{"formula": "iridium monosilicide", "sg": "Pnma", "case": "free-standing 1.07 nm diameter [001] nanowire, wire stoichiometry Ir₂₀Si₂₀, 40 atoms in the 1D unit cell, temperature 300 K, axial current flow", "xc": "RPBE on rescaled r2SCAN geometries", "remark": "not checked against measurements", "ballistic conductance [G₀]": 3.19, "conductance per unit cross-section in the ballistic limit [×10¹⁵ S/m²]": 0.268, "ballistic conductance per unit area relative to bulk": 0.826, "conductivity relative to bulk at the same constant relaxation time": 0.465}
{"formula": "purple gold", "sg": "Fm-3m", "case": "free-standing 0.47 nm diameter [110] nanowire, wire stoichiometry Al₃Au, 4 atoms in the 1D unit cell, temperature 300 K, axial current flow", "xc": "RPBE on rescaled r2SCAN geometries", "remark": "not checked against measurements; partly reconstructed from the ideal cut", "ballistic conductance at E − E_F = -0.2 eV [G₀]": 3.84, "ballistic conductance at E − E_F = -0.1 eV [G₀]": 2.57, "ballistic conductance at E − E_F = +0.1 eV [G₀]": 2.72, "ballistic conductance at E − E_F = +0.2 eV [G₀]": 2.06}
{"formula": "zirconium disilicide", "sg": "Cmcm", "case": "free-standing 0.93 nm diameter [100] nanowire, wire stoichiometry Zr₅Si₁₀, 15 atoms in the 1D unit cell, temperature 300 K, axial current flow", "xc": "PBEsol on rescaled r2SCAN geometries", "remark": "not checked against measurements; partly reconstructed from the ideal cut; its moments gain little, and may vanish with more k-points", "ballistic conductance at E − E_F = -0.2 eV [G₀]": 3.89, "ballistic conductance at E − E_F = -0.1 eV [G₀]": 2.70, "ballistic conductance at E − E_F = +0.1 eV [G₀]": 3.18, "ballistic conductance at E − E_F = +0.2 eV [G₀]": 3.36}
{"formula": "Pt₂Al₃", "sg": "P-3m1", "case": "free-standing 0.49 nm diameter [2-1-10] nanowire, wire stoichiometry Al₃Pt₂, 5 atoms in the 1D unit cell, temperature 300 K, axial current flow", "xc": "DFT (r2SCAN)", "remark": "not checked against measurements; partly reconstructed from the ideal cut", "ballistic conductance [G₀]": 3.00, "conductance per unit cross-section in the ballistic limit [×10¹⁵ S/m²]": 1.23, "ballistic conductance per unit area relative to bulk": 2.54, "conductivity relative to bulk at the same constant relaxation time": 2.72}